Calculated properties

According to DFT (PBE), In substituting for Hf (In$_\text{Hf}$) in SnHfGe$_{2}$ [R3m] (1/7 substitution) has a substitution energy of -0.2 eV.

At the PBE+D3(BJ) level, P substituting for Se in NbWSe2Te2 [P-6m2] (1 in 8) shows a substitution energy of 0.9 eV.

According to DFT (PBEsol), As substituting for C (As$_\text{C}$) (site 2 of 5) in 15R-silicon carbide [R3m] (1/20 substitution) has a substitution energy of 3.9 eV.

According to DFT (PBEsol), Si substituting for Al (Si$_\text{Al}$) (site 2 of 2) in GaAl$_{2}$N$_{3}$ [P3m1] (1/8 substitution) has a substitution energy of 2.1 eV.